Task: estimate the r2SCAN result for Hf at the In position (HfIn) in InS (indium(II) sulfide) in Pnnm (1 in 16).
Answer: unit-cell edge length a 4.047 Å, unit cell dimension b 11.38 Å, c 4.003 Å, mean dopant–neighbour distance over the 4 closest atoms 2.524 Å and relative change in volume per atom -7.133 %

Task: estimate the r2SCAN+D3(BJ) result for Ge at the Bi position (GeBi) (site 2 of 5) in Bi5SbS4Te5 in Cm (10% Ge).
Answer: unit-cell edge length a 19.99 Å, unit cell dimension b 4.206 Å, c 13.95 Å, mean dopant–neighbour distance over the 6 closest atoms 2.920 Å and relative change in volume per atom -2.011 %